Within HSE06, BaF6Mg2 (No. 62) is found to have a theoretical energy gap of 9.1 eV.